DFT (r2SCAN) predicts that pyrochlore La2Hf2O7 in Fd-3m has an ε_STH − ε_VBM of 1.75 eV and a hole self-trapping energy of 0.573 eV.
DFT (r2SCAN) predicts that triclinic In2O(PO4) in P-1 has an ε_STH − ε_VBM of 2.04 eV and a hole self-trapping energy of 0.92 eV.
r2SCAN+rVV10 gives Y3GaO6 in Cmc21 an ε_STH − ε_VBM of 1.81 eV and a hole self-trapping energy of 0.568 eV.
r2SCAN+rVV10 predicts that monoclinic AlHF2 in C2/c has an ε_STH − ε_VBM of 4.51 eV, a hole self-trapping energy of 1.81 eV and an activation energy for hole hopping of 0.554 eV.